First-principles data

r²SCAN predicts that the (0001) face of BiTiRuO₆ (P312) has an ionization energy of 5.07 eV.
HSE06+D3 predicts that CaI₂ (calcium iodide) (P-3m1) has a calculated least direct gap of 5.24 eV, a calculated band gap with spin-orbit coupling of 4.06 eV, a density of 4.27 g/cm³ and an energy above competing phases of -694 meV/atom. Experiment gives it a band gap of 6.0 eV and a density of 3.956 g/cm³.
HSE06 gives Ac₂Ge₂Te (R-3m) a calculated band gap of 0.00 eV.
an optimally tuned hybrid (PBE-based) gives Ag₂InBS₄ (I-4) a tuned share of exact exchange at short range of 26.8 % and a spread of the Wannier function that it's tuned on of 2.17 Å².
r²SCAN predicts that CaScBi (P4/nmm) has a volume of 28.8 Å³/atom.
rev-vdW-DF2 predicts that InSeS (P2₁/c) has a density of 4.80 g/cm³ and an energy above competing phases of 86 meV/atom.
r²SCAN gives a dilute Cu solute in Nb4GaC2 (Cmcm) a heat of solution of Cu of 0.35 eV, a heat of solution of Cu at saturation of 0.35 eV, a change of volume by one atom of Cu of -1.7 Å³ and an excess of the heat at saturation over that from the element of 0.00 eV.
r2SCAN+rVV10 gives Eu₇Er₈TaTe₁₆ (R-3m) a density of 8.06 g/cm³, an energy above competing phases of 141 meV/atom and a states at Fermi level of 0.43 per eV per atom.